Simulation summary

Mo4S5Te2Se (space group Pm) by DFT-PBE (remark: doubtful: it includes the strain energy of another functional's geometry) → Mo4S5Se3–Mo4S5Te3 mixing energy (Pm endmembers as reference) -6.787 meV/atom